Calculated properties

MgCdSn₄O₆ (space group Pm), ε_biax = +1% in the (001) plane
functional: rev-vdW-DF2
calculated energy gap: 0.53 eV

1T-PdSe2 (space group P-3m1), +1.2% uniaxial strain along [0001]
functional: HSE12s
calculated energy gap: 0.00 eV
experiment: unstrained PdSe2 (distorted pyrite-type orthorhombic, Pbca): band gap 0.4 eV

1T-tantalum disulphide, under uniaxial strain of -2% in the [11-20] direction
functional: HSE06+D3(BJ)
calculated energy gap: 0.00 eV

Li₂PbGeS₃Se (space group Cm)
functional: DFT-HSE06
calculated energy gap: 2.78 eV

Sr₂RuBiO₆ (space group Fm-3m)
functional: DFT-r2SCAN
calculated energy gap: 0.36 eV

C28H32CdO9 (space group C2)
functional: HSE06+D3(BJ)
calculated energy gap: 3.75 eV

gallium orthovanadate (GaVO₄) (space group Pnc2), keeping the GaNbO₄ lattice
functional: mBEEF
calculated energy gap: 2.01 eV

CaAgGa₃ (space group I4mm)
functional: SCAN+rVV10
calculated energy gap: 0.00 eV